Compound & Case & Functional & Remark & Transition level above valence band of amorphous InGaZnO4 (+2/+1) [eV] & Transition level above valence band of amorphous InGaZnO4 (+1/0) [eV] \\
\hline
Fe replacing Ga near the amorphous SiO$_2$/amorphous InGaZnO$_4$ interface (structural model 2) & at a depth of 4.1 Å in amorphous InGaZnO$_4$ from interface 1 & r²SCAN & one site in one model; the glass itself may hold the carrier; includes a wider rearrangement of the stack; an unsure charge correction & 0.13 & 0.75 \\